Simulation summary

bare TiN(100) versus amorphous Si3N4 with 4.3 NH2 and 4.3 NH per nm², initial uptake of (2,4-dimethylpentadienyl)(ethylcyclopentadienyl)ruthenium after the inhibitor aniline (100 Pa; a layer with a one-molecule gap in each cell wherever it stays), precursor at 10 Pa; transition-state theory on rev-vdW-DF2//r²SCAN+rVV10 (no better than guessing on published processes) (remark: this method missed its lab check on sticking probabilities; first steps on ideal surfaces, not a film's selectivity; one patch of a glass that a learned potential made; the limits are for a further step that takes 1 s or no time; the slab has a lower form; this approach missed its lab check on selectivity; uptake on Si3N4 may be too low; uptake on TiN(100) is rough); lower limit of log10 of the uptake rate on TiN(100) over that on Si3N4 at 150 °C: -40.1; upper bound on log10(r_TiN(100)/r_Si3N4) at 150 °C: -32.9